compound	symmetry	theory	result
La4PtTeSe2	P2/m, No. 10	r2SCAN+rVV10	avg. Bader charge (La) 1.57 e; avg. Bader charge (Pt) -1.97 e; avg. Bader charge (Te) -1.39 e; avg. Bader charge (Se) -1.45 e
Ni2Ga	P6_3/mmc, No. 194	r2SCAN	avg. Bader charge (Ni) -0.19 e; avg. Bader charge (Ga) 0.38 e